Simulation summary

Task: estimate the DFT-HSE06 result for high-barium disilicate.
Answer: computed minimum direct band gap 6.57 eV and computed band gap with SOC 6.57 eV

Q: What does DFT-r2SCAN give for a Hg1 Lu3 N1(211) slab (Pm-3m)?
A: The surface energy per unit area is 1.7 J/m².

Task: estimate the the study of doping limits (r²SCAN, against HSE06's band edges) result for La3 N1 S3 (Pnma).
Answer: n-type dopability limit below the conduction-band minimum (CBM) -0.78 eV, Fermi-level limit for hole doping, measured upward from the top of the valence band 1.38 eV and doping limit (lesser of n-type and p-type) -0.78 eV

Task: estimate the band alignment (HSE06, as a correction to r²SCAN+rVV10) result for a Ca2 Gd1 O6 Ru1(111) slab (C2/m) (remark: about 1.0 eV less on a face of like energy).
Answer: HSE06 limiting barrier height for carriers from InP 0.43 eV

Q: What does r²SCANh give for Ba8Pt8MoTe7O48 (P312)?
A: The magnetic moment per atom is 0.0 μB per atom.

Task: estimate the DFT-HSE06 result for α-stannous tungstate.
Answer: HSE06 conduction-band complexity factor 3.5, HSE06 conduction-band effective mass in the light-mass direction 0.69 m_0, HSE06 minimum direct CB1–CB2 splitting near the CBM 0.00 eV, assured electron complexity factor (HSE06) 3.5, assured electron DOS mass mde calculated with the HSE06 hybrid functional 3.19 m_0 and minimum vertical separation between the two lowest conduction bands near the CBM (HSE06, up to 5 eV) 0.00 eV

Task: estimate the G₀W₀@r²SCAN, with the vacuum from r²SCAN result for the (100) surface of CaMg(AsO4)F (C2/c).
Answer: E_vac − E_CBM (G0W0, most stable face) 1.89 eV and ionisation energy of the most stable surface (G₀W₀) 9.67 eV

Task: estimate the the study of adsorption in HSE06+D4 (starting from r²SCAN's structures) result for an Al2 Nb1 Rh3(103) slab (P4/mmm).
Answer: adsorption energy ΔE_H calculated with HSE06+D4 -1.25 eV, adsorption energy ΔE_S calculated with HSE06+D4 -3.48 eV and HSE06+D4 adsorption energy difference (H minus S) 2.22 eV

Q: What does DFT-HSE06 give for GeNb2O6 (C2/c)?
A: The computed minimum direct band gap is 2.82 eV.

Q: What does DFT-r2SCAN give for Tl2F5 (C2/c)?
A: The magnetic moment per atom is 0.0 μB per atom.

Task: estimate the DFT-r2SCAN result for Ba2 Ir3 O9 (I23).
Answer: calculated density 7.82 g/cm³, signed distance to the hull of all other phases (positive above) -6 meV atom⁻¹, cohesive energy Ec 5.24 eV per atom and electronic density of states at the Fermi level N(EF) 0.33 per eV per atom

Task: estimate the DFT-r2SCAN result for Na1 P2 S6 Tb1 (P-1).
Answer: STH level depth 0.50 eV and energy gain upon hole self-trapping 0.19 eV

Task: estimate the DFT-HSE06 result for zinc-blende cadmium selenide (F-43m).
Answer: computed bandgap energy 1.5 eV
When it is measured, the band gap is 1.7 eV (zincblende, 300 K).

Q: What does derived from a search for surface states (r²SCAN) give for SrCd2P2 (P-3m1) (remark: may differ on a face or cut of like energy)?
A: The semilocal Eg(surface)/Eg(bulk) is 100 %.

Q: What does DD-r²SCANH with spin-orbit coupling give for mercury gallium telluride (I-42m)?
A: The DD-r2SCANH minimum direct gap minus fundamental gap is 0.00 eV.

Q: What does DFT-PBEsol give for Nb5Si3B (P63/mcm)?
A: The ΔHf is -0.8 eV per atom.

Q: What does DFT-r2SCAN give for zinc titanium nitride (R-3m)?
A: The ΔHf is -1.0 eV per atom.

Q: What does DFT-r2SCAN give for Ca1 Ni5 (P6/mmm)?
A: The V/N is 13 A^3/atom.

Q: What does the study of doping limits (r²SCAN+rVV10, against HSE06's band edges) give for CaIn2P2 (P63/mmc)?
A: The n-type dopability limit below the conduction-band minimum (CBM) is 0.00 eV and the Fermi-level limit for hole doping, measured upward from the top of the valence band is -1.18 eV.

Task: estimate the DFT-r2SCAN result for Mg4 O16 Ti5 Zr1 (P1).
Answer: V/N 11 A^3/atom

Q: What does vdW-DF-cx give for Ag1 Bi2 Y1 (P4/nmm)?
A: The ΔHf is -0.5 eV per atom.

Task: estimate the DFT-r2SCAN result for a dilute solid solution of germanium in Ta3AlC2 MAX phase.
Answer: enthalpy of dissolution per Ge atom 0.22 eV, enthalpy of solution of Ge at saturation 0.25 eV and Ge-induced volume change per dopant atom -1.3 Å^3

Q: What does DFT-r2SCAN give for Cu1 Fe1 Ta4 (P4/mcc)?
A: The calculated density is 14.74 g/cm³, the signed distance to the hull of all other phases (positive above) is 39 meV atom⁻¹, the cohesive energy Ec is 6.73 eV per atom and the electronic density of states at the Fermi level N(EF) is 0.79 per eV per atom.

Q: What does r²SCAN+rVV10 give for NiAs-type MnSb (P63/mmc)?
A: The calculated density is 6.93 g/cm³, the cohesive energy Ec is 3.37 eV per atom and the electronic density of states at the Fermi level N(EF) is 0.403 per eV per atom.
In experiments on MnSb (P63/mmc), the density is 6.9 g/cm³ (hexagonal, 298 K).